transition-state theory on HSE06-D3(BJ)//r2SCAN+rVV10 run on clean InSb(110) surface, reaction GaCl3(g) → GaCl2* + Cl* (dissociative adsorption; GaCl2 goes to the Sb atom and Cl to the In atom) at two bonded surface atoms (bare In and bare Sb), 1.80 nm² surface cell (remark: r2SCAN+rVV10 missed its lab check on barriers) finished: log₁₀ of the first-order rate constant for reaction from the adsorbed state, in s⁻¹, at 300 °C = 5.4, log₁₀ of the first-order rate constant for reaction from the adsorbed state, in s⁻¹, at 400 °C = 6.5, log₁₀ of the first-order rate constant for reaction from the adsorbed state, in s⁻¹, at 500 °C = 7.3
harmonic transition-state theory on r2SCAN+rVV10//rev-vdW-DF2 run on the reaction Mo(PF3)4* → Mo(PF3)3* + PF3* on Si-terminated Mo5Si3(110) (remark: the same calculation in rev-vdW-DF2 missed its lab check on barriers; no saddle was found on the path) finished: 200 °C forward rate constant, log10(k/s⁻¹) = 5.2, 300 °C forward rate constant, log10(k/s⁻¹) = 6.5, 400 °C forward rate constant, log10(k/s⁻¹) = 7.4, log10 of the reverse reaction rate per site in s⁻¹ at unit coverages and 300 °C = -3.3
r2SCAN+rVV10 run on m-ZrO2 (001) slab in vacuum (P21/c, 6 cation layers), 2x1 cell, bare film, Ge-doped at 1 Zr sites, cell area 54 Å², dopants at the surface cation sites (remark: not checked against measurements) finished: Ge doping energy ΔE with uptake of GeO2 (rutile) and release of ZrO2 (monoclinic) = -0.471 eV per Ge, doping-induced change in the vacuum level difference (dopant-side surface minus opposite surface) = -0.23 eV
harmonic transition-state theory on optB88-vdW//rev-vdW-DF2 run on reaction Ni(CH3CH(CH3)NCHCHNC(CH3)CH3)* → Ni* + CH3CH(CH3)NCHCHNC(CH3)CH3* on Ni/Si-terminated NiSi(010) (axes b < a < c) (remark: the same calculation in rev-vdW-DF2 missed its lab check on barriers; only an estimate, as no saddle converged) finished: 200 °C forward rate constant, log10(k/s⁻¹) = 2.6, 300 °C forward rate constant, log10(k/s⁻¹) = 4.5, 400 °C forward rate constant, log10(k/s⁻¹) = 5.8, log10 of the reverse reaction rate per site in s⁻¹ at unit coverages and 300 °C = 3.0
transition-state theory on r2SCAN+rVV10 run on amorphous-phase GeSe2, one N2 molecule (remark: not checked against measurements; a learned potential made the glass; uncertain by an order of magnitude or more; a real film may be far more permeable; in some cells the top is approximate, as no saddle converged) finished: log10 P (P in mol m⁻¹ s⁻¹ Pa⁻¹, dilute gas, 25 °C, median of 5 cells) = -26.0, log10 P (P in mol m⁻¹ s⁻¹ Pa⁻¹, dilute gas, 200 °C, median of 5 cells) = -21.8, log10 P (P in mol m⁻¹ s⁻¹ Pa⁻¹, dilute gas, 400 °C, median of 5 cells) = -19.6
harmonic transition-state theory on r2SCAN+rVV10//rev-vdW-DF2 run on *CH3CH2OH → *CH3CH2O + *H on (CH3)3CN*-precovered Mo(110), 2.9 (CH3)3CN* nm⁻², surface cell area 1.75 nm² (remark: the same calculation in rev-vdW-DF2 missed its lab check on clean surfaces' barriers; any barrier to entering the layer is left out) finished: log10 of the reactive sticking coefficient at 300 °C, neglecting site blocking by the layer = -0.9
HSE06 hybrid DFT run on silicon carbodiimide nitride [Aea2], Cd(C) (remark: the host's gap may be too narrow) finished: (2−/0) transition level above the valence band = 3.47 eV, (2−/0) transition level below the conduction band = 2.32 eV
rev-vdW-DF2 run on the reaction SiH3N(CH3)2* → N(CH3)2* + SiH3* on Si-terminated Mo3Si(110) precovered with 5.9 I per nm², 1.35 nm² cell (remark: this method missed its lab check on clean surfaces' barriers; the layer rearranges into a higher form than its reference, and a lower one may exist) finished: forward activation barrier from the adsorbed reactant = 2.22 eV, E_TS − E(gas-phase reactant) = 1.84 eV
rev-vdW-DF2 run on surface step Ru(CO)4(ads) → Ru(CO)3(ads) + CO(ads) on RuSi(110) (CsCl type, Ru/Si termination) with 14.4 preadsorbed Si per nm², surface cell area 0.97 nm² (remark: this method missed its lab check on clean surfaces' barriers) finished: E_TS − E(gas-phase reactant) = -1.79 eV
HSE06 hybrid DFT run on hafnium oxide [Pca21], N(O), 3-coordinate O site, mean O–Hf bond length 2.10 Å, spin-only moments 1 μB (charge 0) and 0 μB (charge -1), charge -1 in a higher-lying local minimum (remark: such barriers missed their lab check, and real ones can be far lower) finished: classical barrier to electron trapping by the defect in charge state 0, from configuration-coordinate curves = 1.46 eV, Marcus electron-capture barrier, q = 0 = 1.34 eV, nonradiative hole capture barrier in the Marcus approximation, charge state -1 before capture = 0.26 eV
r2SCAN meta-GGA run on rutile SnO2 [P42/mnm], N on O's site next to Zn on Sn's site, charge +3, C1 symmetry finished: mean separation of the defect's nitrogen atom from 2 neighbouring oxygen atoms = 1.267 angstrom, net spin magnetic moment = 0 μB
r2SCAN+rVV10 run on shorted capacitor of polar (Pca21) Hf0.5Zr0.5O2 (001) on Ti-ended TiN(111) and under Mo(110), 8 cation planes thick, ordered alloy, rock-salt TiN and bcc Mo strained to fit the film, abrupt single-domain model, polarization counted from cubic fluorite, polarized away from the top interface (remark: the same calculation in HSE06 missed its lab check; the film became distorted at an interface) finished: electron barrier height for polarization directed away from the interface = 1.49 eV, Φ_n (P pointing toward the interface) = 0.38 eV, Schottky barrier for holes Φ_Bp (P away from the contact) = 3.08 eV, p-type Schottky barrier with polarisation pointing towards the interface = 4.18 eV
rev-vdW-DF2 run on SiHCl3 adsorbed on Si-terminated C54-TiSi2(111) precovered with 1.7 C6H6 per nm², 1.82 nm² cell (remark: this method missed its lab check on clean surfaces; an adsorbed state may be short-lived) finished: adsorption energy (negative values indicate binding) = -0.52 eV
rev-vdW-DF2 run on AlH2Cl* → AlHCl* + H*, Al/Cu-terminated θ-CuAl2(101) (remark: this method puts whole depositions too far uphill) finished: energy of reaction with all species adsorbed separately = -0.15 eV
RPBE on rescaled r2SCAN geometries run on vanadium aluminum carbide [P63/mmc], Cl interstitial migration (remark: not checked against measurements) finished: migration barrier for 3D diffusion without ZPE correction = 4.52 eV, E_m for 3D diffusion (incl. r2SCAN ZPE) = 4.52 eV
optB88-vdW on rev-vdW-DF2 geometries run on bare Rh(111), ordered monolayer of the carboxylic acid C7H5F9O2 (R-COOH → RCOO* + ½ H2, R = 1H,1H,2H,2H-perfluorohexyl) (remark: not checked against measurements; a small difference, which magnifies errors) finished: incremental reaction energy per added molecule (2.30 → 2.68 nm⁻², negative if exothermic) = -1.9 eV, incremental reaction energy per added molecule (2.68 → 3.22 nm⁻², negative if exothermic) = -1.7 eV
rev-vdW-DF2//r2SCAN+rVV10 run on uncovered Pd(111) surface, reaction Ti(NMe2)4 → Ti(NMe2)3* + NMe2* (dissociative adsorption), 1.05 nm² surface cell (remark: not checked against measurements; its electronic state is in doubt) finished: adsorption energy of the reactant before it reacts (negative values mean binding) = -2.49 eV, energy change on going from the separated reactants to the product = -1.78 eV, ΔE_rxn from the separated reactants to the product, at the most favourable site found = -2.38 eV
RPBE//rev-vdW-DF2 run on CH2(ads) → CH(ads) + H(ads) on Al-terminated NiAl(100) (remark: not checked against measurements) finished: energy of reaction with all species adsorbed separately = 0.07 eV
HSE06 on r2SCAN geometries run on amorphous InZnO_x (In/Zn = 1/3), In atom (bonded to 6 O; 2.74 Å from the defect) at interstitial H (charge +1; as a hydroxyl; nearest metals Zn at 2.3 Å, Zn at 2.4 Å, In at 2.7 Å, Zn at 2.9 Å and Zn at 3.2 Å) (remark: such values missed their lab check, which had only other elements; a learned potential made the glass; includes a lasting rearrangement of the glass) finished: C_Q(¹¹⁵In) = 269 MHz
HSE06 on r2SCAN+rVV10 geometries run on a free-standing (001) film of 3 cation layers cut from polar orthorhombic (Pca21) Hf0.5Zr0.5O2, polar axis c, Hf and Zr in alternate planes, 1×2 cell, with 1 × (O²⁻ added on the positive face and O²⁻ taken off on the negative face) per 53 Å² cell (remark: not checked against measurements; it may have no barrier to the lower form; only metastable; the k-mesh can miss a band edge) finished: ionisation energy E_I on the P+ side = 8.65 eV, ionisation energy at the polarisation's negative face = 7.82 eV, P+ surface electron affinity = 4.24 eV, electron affinity (negative polarization face) = 3.41 eV, calculated bandgap energy (counting any surface states) = 4.41 eV
r2SCAN+rVV10 run on a single Nb adatom on monolayer WS2, unreacted with the surface (remark: this method missed its lab check; the intact adatom is only metastable) finished: −E_ads, relative to the free atom (positive for stable adsorption) = 2.05 eV
RPBE//r2SCAN+rVV10 run on initially bare m-ZrO2(-111) after substitution of 6.8 O/nm² by 2 Br per O removed, removal of one surface atom as ZrBr4(g), 1.33 nm² surface cell (remark: not checked against measurements; a rebuilt layer, which a real surface needn't reach; an upper bound) finished: E_removal (easiest site found, any ligands from the surface) = -1.09 eV
HSE06 hybrid DFT run on wurtzite aluminum nitride [P63mc], Zn(Al)-Y(Al) pair, most favourable atomic arrangement for each defect charge (remark: not checked against measurements) finished: relaxation volume ΔV_rel of the -1 charge state, Fermi energy at the valence band edge = 16.5 Å³, relaxation volume in charge state -1 with the Fermi level at the conduction band minimum = 9.5 Å³, biaxial strain coefficient of the formation energy ((001) plane, tensile strain positive) in charge state -1, Fermi energy at the valence-band maximum = -484 meV/%, strain sensitivity of the defect formation energy under [100] uniaxial tensile stress, signed minimum over orientations (q = -1, Fermi level at VBM) = -174 meV/%, maximum strain derivative of the defect formation energy over orientations, uniaxial tension along [100], charge state -1, Fermi level at the VBM = -168 meV/%
LAK on r2SCAN geometries run on amorphous InGaZnO4 of low density (4.75 g/cm³), O vacancy holding one H (charge 0; as H on metal; the missing O was bonded to 1 In and 3 Zn; nearest metals Zn at 1.8 Å, Zn at 1.9 Å, In at 2.1 Å, Zn at 2.3 Å and Zn at 3.4 Å) (remark: not checked against measurements; a learned potential made the glass; this form is never the stable one in HSE06) finished: In, Ga and H hyperfine-induced ESR width (SD of the full spectrum about its centre) = 10.3 mT, residual In, Ga and H hyperfine-induced ESR width without the dominant nucleus (SD of the full spectrum about its centre) = 6.8 mT, participation ratio (PR) of the spin density as a fraction of a roughly 170-atom cell = 0.045
HSE06 hybrid DFT run on rhombohedral lanthanum aluminate [R-3c], Mg(Al), total magnetization (μB): 1 for q = 0, 0 for q = -1 finished: (−/0) acceptor level above the valence band = 0.30 eV, (−/0) acceptor level below the conduction band = 5.17 eV
HSE06 (partly with r2SCAN force constants) + T-matrix and Boltzmann transport run on α-Ga2O3 [R-3c], interstitial Si, charge +4, no free-carrier scattering, 1e20 defects/cm³, 300 K, relaxation-time approximation (remark: the same calculation in r2SCAN missed its lab check on dopants that give free carriers; the defect's scattering is probably a little low) finished: phonon frequency at 50% cumulative lattice thermal conductivity = 2.2 THz, phonon MFP at 50% thermal conductivity accumulation = 53 nm
PBEsol on r2SCAN geometries run on TiN(001)/m-HfO2(010)/TiN(001) (+7.5 O/nm²), O on N's site (4.4 Å into the electrode from the electrode's outer plane; nearest its centre are O at 0.0 Å, Ti at 2.1 Å and Ti at 2.1 Å) in a stack (remark: atoms' shifts narrowly missed their lab check; one small model of the interface) finished: average initial-state N 1s BE shift due to the defect for 4 atoms 3.0 Å from its center = 0.02 eV
ωB97M-V//r2SCAN+rVV10 with a CCSD(T) cluster correction run on Ge(001)-(2×1):H, reaction GeH3SiH3(g) + H* → GeH3* + SiH4(g) (exchange with a surface group; the two bonds swap partners) at a surface Sn atom next to Ge, 2.56 nm² surface cell (remark: not checked against measurements) finished: activation energy from the adsorbed state = 2.09 eV, E_TS − E(separated reactants) = 1.63 eV, E_a,overall incl. desorption (largest energy increase from any state to a later one) = 2.09 eV
harmonic transition-state theory on r2SCAN+rVV10//rev-vdW-DF2 run on reaction Cu(P(CH3)3)(acac)* + O* → Cu(P(CH3)3)* + CH3C(O)2CHC(CH3)O* on Cu(111), acac: acetylacetonate (remark: the same calculation in rev-vdW-DF2 missed its lab check on barriers; the saddle is only one stage's, and another may be higher; DFT didn't follow the whole path) finished: log10 of the forward rate constant in site⁻¹ s⁻¹ at 200 °C and unit coverages = 3.5, log10 of the forward rate constant in site⁻¹ s⁻¹ at 300 °C and unit coverages = 4.8, log10 of the forward rate constant in site⁻¹ s⁻¹ at 400 °C and unit coverages = 5.7, log10 of the reverse reaction rate per site in s⁻¹ at unit coverages and 300 °C = 11.0
r2SCAN meta-GGA run on 4H-SiC [P63mc], As on Si's site next to Ge on Si's site, 4H polytype, charge +1, on the Si site with 4 C at 1.88 to 1.89 Å and the Si site with 4 C at 1.89 to 1.90 Å, atom: As with 4 C at 1.91 to 1.92 Å, part of the defect finished: As Bader charge q (ground state) = 1.35 e
r2SCAN meta-GGA run on iridium monosilicide [Pnma], Li(Si) (remark: not checked against measurements) finished: heat of solution of lithium (references: bulk Li and bulk Si) = 1.91 eV
r2SCAN on HSE06 geometries run on zinc blende gallium arsenide [F-43m], W(Ga), charge 0, spin 1/2, about D2d symmetry, nucleus: As with 4 Ga at 2.45 to 2.46 Å, 6.17 Å from the atom with the most spin, mean of 4 alike (remark: the ground state is unsure) finished: arsenic-75 quadrupolar coupling constant C_Q = 5.99 MHz, spin-up minus spin-down electron count in the atom's Voronoi cell = 0.006 electrons